Relaxed structures from a DFT study of SiI3OCH(CH3)2 adsorbed on Si/Ti-terminated Ti5Si3(0001)

They can include metastable forms and reference structures, such as a clean host or a free molecule. Learned potentials proposed many of the starting structures, and made any amorphous part.

A slab (C3H7I3OSi37Ti54, net moment 1.2 μB), relaxed in rev-vdW-DF2 with the first 48 atoms held:
105
Lattice="12.894 0 0 -6.447 11.1665 0 0 0 25" pbc="T T F"
Si 6.447 0.807 6
Si 2.525 1.458 6
Si 10.369 1.458 6
Ti 0 1.858 6
Ti 4.838 2.793 6
Ti 8.056 2.793 6
Si 0 4.529 6
Si 3.922 5.18 6
Si 8.972 5.18 6
Ti 6.447 5.58 6
Ti -1.609 6.515 6
Ti 1.609 6.515 6
Si 6.447 8.251 6
Si -2.525 8.902 6
Si 2.525 8.902 6
Ti 0 9.303 6
Ti -4.838 10.237 6
Ti 4.838 10.237 6
Ti 4.298 0 7.276
Ti 8.596 0 7.276
Ti -2.149 3.722 7.276
Ti 2.149 3.722 7.276
Ti -4.298 7.444 7.276
Ti 4.298 7.444 7.276
Ti 1.609 0.929 8.552
Ti 11.285 0.929 8.552
Ti 6.447 1.864 8.552
Si 3.922 2.264 8.552
Si 8.972 2.264 8.552
Si 0 2.915 8.552
Ti 4.838 4.651 8.552
Ti 8.056 4.651 8.552
Ti 0 5.586 8.552
Si -2.525 5.987 8.552
Si 2.525 5.987 8.552
Si 6.447 6.637 8.552
Ti -1.609 8.373 8.552
Ti 1.609 8.373 8.552
Ti 6.447 9.308 8.552
Si -3.922 9.709 8.552
Si 3.922 9.709 8.552
Si 0 10.36 8.552
Ti 4.298 0 9.829
Ti 8.596 0 9.829
Ti -2.149 3.722 9.829
Ti 2.149 3.722 9.829
Ti -4.298 7.444 9.829
Ti 4.298 7.444 9.829
Ti -1.546 6.545 11.019
Ti 0.008 9.271 11.037
Si 6.44 0.754 11.138
Si 2.535 1.469 11.069
Si 10.345 1.471 11.069
Ti -0.005 1.82 11.061
Ti 4.851 2.804 11.077
Ti 8.029 2.805 11.072
Si 3.886 5.196 11.096
Ti 6.442 5.542 11.084
Ti 1.588 6.531 11.068
Si 6.433 8.213 11.085
Si 2.56 8.917 11.086
Ti -4.868 10.241 11.095
Ti 4.873 10.256 11.075
Si 0.006 4.498 11.156
Si 9.02 5.209 11.174
Si -2.545 8.92 11.161
Ti 4.212 0.045 12.536
Ti 8.658 0.018 12.503
Ti 2.158 3.696 12.538
Ti 10.762 3.674 12.505
Ti 4.29 7.439 12.539
Ti 8.536 7.498 12.503
Ti 6.454 1.958 13.445
Si -2.549 6.01 13.39
Si -0.016 10.505 13.412
Ti 1.634 0.918 13.465
Ti 11.262 0.919 13.457
Ti 4.824 4.659 13.479
Ti 1.607 8.393 13.466
Ti 6.444 9.271 13.484
Si 0.009 2.837 13.63
Si 2.469 5.995 13.631
Si 3.958 2.301 13.722
Si 8.951 2.272 13.671
Ti 8.123 4.673 13.656
Ti -0.053 5.486 13.723
Si 6.436 6.593 13.66
Ti -1.599 8.363 13.705
Si -3.942 9.708 13.725
Si 3.955 9.71 13.673
O -0.574 5.596 15.774
Si -1.92 6.707 15.91
I 0.355 8.868 15.874
H 0.786 4.094 16.021
I 8.799 5.093 16.327
C 0.212 4.731 16.717
H -1.387 3.282 16.873
H 1.83 6.162 16.867
C -0.717 3.856 17.529
C 1.184 5.565 17.526
H -0.11 3.144 18.108
H 1.827 4.882 18.102
H -1.319 4.446 18.234
H 0.666 6.23 18.23
I -2.06 7.503 18.394

A slab (C3H7I3OSi37Ti54, net moment 1.2 μB), relaxed in rev-vdW-DF2 with the first 48 atoms held:
105
Lattice="12.894 0 0 -6.447 11.1665 0 0 0 25" pbc="T T F"
Si 6.447 0.807 6
Si 2.525 1.458 6
Si 10.369 1.458 6
Ti 0 1.858 6
Ti 4.838 2.793 6
Ti 8.056 2.793 6
Si 0 4.529 6
Si 3.922 5.18 6
Si 8.972 5.18 6
Ti 6.447 5.58 6
Ti -1.609 6.515 6
Ti 1.609 6.515 6
Si 6.447 8.251 6
Si -2.525 8.902 6
Si 2.525 8.902 6
Ti 0 9.303 6
Ti -4.838 10.237 6
Ti 4.838 10.237 6
Ti 4.298 0 7.276
Ti 8.596 0 7.276
Ti -2.149 3.722 7.276
Ti 2.149 3.722 7.276
Ti -4.298 7.444 7.276
Ti 4.298 7.444 7.276
Ti 1.609 0.929 8.552
Ti 11.285 0.929 8.552
Ti 6.447 1.864 8.552
Si 3.922 2.264 8.552
Si 8.972 2.264 8.552
Si 0 2.915 8.552
Ti 4.838 4.651 8.552
Ti 8.056 4.651 8.552
Ti 0 5.586 8.552
Si -2.525 5.987 8.552
Si 2.525 5.987 8.552
Si 6.447 6.637 8.552
Ti -1.609 8.373 8.552
Ti 1.609 8.373 8.552
Ti 6.447 9.308 8.552
Si -3.922 9.709 8.552
Si 3.922 9.709 8.552
Si 0 10.36 8.552
Ti 4.298 0 9.829
Ti 8.596 0 9.829
Ti -2.149 3.722 9.829
Ti 2.149 3.722 9.829
Ti -4.298 7.444 9.829
Ti 4.298 7.444 9.829
Ti 4.859 2.814 11.032
Ti 7.999 2.835 11.026
Si 2.577 1.479 11.142
Ti 0.006 1.828 11.075
Si 0.002 4.503 11.069
Si 3.892 5.201 11.082
Ti 6.446 5.549 11.061
Ti -1.571 6.532 11.057
Ti 1.577 6.538 11.074
Si 6.452 8.208 11.097
Si -2.537 8.908 11.068
Si 2.568 8.911 11.089
Ti 0.015 9.278 11.097
Ti -4.853 10.245 11.079
Ti 4.875 10.252 11.076
Si 6.441 0.783 11.158
Si 10.322 1.485 11.169
Si 8.999 5.203 11.178
Ti -2.107 3.758 12.506
Ti 2.107 3.767 12.505
Ti 4.309 7.432 12.536
Ti -4.274 7.477 12.534
Ti -2.139 11.073 12.538
Ti 2.13 11.096 12.501
Si 3.819 2.187 13.415
Si 8.969 2.24 13.395
Ti 1.539 0.897 13.458
Ti 4.831 4.641 13.457
Ti 0.023 5.572 13.458
Ti -1.609 8.404 13.467
Ti 1.644 8.388 13.484
Ti 6.448 9.297 13.474
Ti 11.242 0.968 13.645
Si -2.462 6.037 13.617
Si 6.478 6.583 13.604
Si 3.962 9.716 13.64
Ti 6.456 1.884 13.706
Si 0.008 2.893 13.677
Si 2.511 6.013 13.676
Si -3.97 9.727 13.726
Si 0.015 10.343 13.731
Ti 8.202 4.664 13.786
Si 8.061 2.347 15.882
I 5.13 3.42 15.89
O 8.424 4.065 15.859
H 8.421 6.83 16.074
I 10.524 1.226 16.321
H -2.228 5.586 16.405
H 6.926 6.112 16.75
C 8.005 6.245 16.909
C 8.711 4.914 17.06
C -2.685 5.045 17.248
H -2.202 4.064 17.34
H 8.147 6.826 17.833
H 8.274 4.358 17.902
H -2.491 5.614 18.169
I 7.404 1.766 18.354
